When w-ZnO with 4.17% S on the anion sublattice (variable-cell relaxation to zero stress, Zn48O46S2 supercell) is calculated with r²SCAN+rVV10, the average Bader charge per Zn atom is 1.28 e, the average Bader charge per O atom is -1.29 e and the average Bader charge per S atom is -1.01 e. When planar-constrained hexagonal h-ZnO with 50% of the cations replaced by Ca (zero stress, one Zn24Ca24O48 special quasirandom structure (SQS)) is calculated with r²SCAN+rVV10, the average Bader charge per Zn atom is 1.26 e, the average Bader charge per Ca atom is 1.52 e and the average Bader charge per O atom is -1.39 e. We ran r²SCAN+rVV10 on planar-constrained hexagonal h-ZnO with 16.7% of the cations replaced by Cd (zero stress, one Zn40Cd8O48 special quasirandom structure (SQS)) and found that its average Bader charge per Zn atom is 1.31 e, its average Bader charge per Cd atom is 1.24 e and its average Bader charge per O atom is -1.29 e. When wurtzite ZnO with 8.33% Na and 8.33% Al on the cation sublattice (zero stress, one Zn40Na4Al4O48 special quasirandom structure (SQS)) is calculated with r²SCAN+rVV10, the average Bader charge per Zn atom is 1.28 e, the average Bader charge per Na atom is 0.85 e, the average Bader charge per Al atom is 2.56 e and the average Bader charge per O atom is -1.36 e. When planar-constrained hexagonal h-ZnO with 4.17% of the cations replaced by Sr (zero stress, one Zn46Sr2O48 special quasirandom structure (SQS)) is calculated with r²SCAN+rVV10, the average Bader charge per Zn atom is 1.30 e, the average Bader charge per Sr atom is 1.52 e and the average Bader charge per O atom is -1.31 e. When Ga-doped rocksalt Zn0.67Mg0.33O with Ga on 12.5% of cation sites and charge-compensating cation vacancies on 6.25% (zero stress, one Zn23Mg16Ga6O48 special quasirandom structure (SQS)) is calculated with r²SCAN+rVV10, the average Bader charge per Zn atom is 1.33 e, the average Bader charge per Mg atom is 1.75 e, the average Bader charge per Ga atom is 1.96 e and the average Bader charge per O atom is -1.46 e. We ran r²SCAN+rVV10 on Hf0.5Zr0.5O2 with the monoclinic P21/c structure, Zn acceptors on 3.12% of the cation sublattice, O-site vacancies (1.56%) providing charge compensation (epitaxially strained to the (001) plane of the polar phase at 0% biaxial strain, in its own lowest-energy orientation, single Zr16Hf15ZnO63 SQS) and found that its average Bader charge per Zn atom is 1.37 e, its average Bader charge per Hf atom is 2.72 e, its average Bader charge per Zr atom is 2.68 e and its average Bader charge per O atom is -1.35 e. When antipolar orthorhombic (Pbca) Hf0.5Zr0.5O2 with Zn on 6.25% of the cation sites and compensating vacancies on 3.12% of the O sites (stress-free, one quasi-random Hf15Zr15Zn2O62 cell) is calculated with r²SCAN+rVV10, the average Bader charge per Zn atom is 1.36 e, the average Bader charge per Hf atom is 2.72 e, the average Bader charge per Zr atom is 2.69 e and the average Bader charge per O atom is -1.35 e.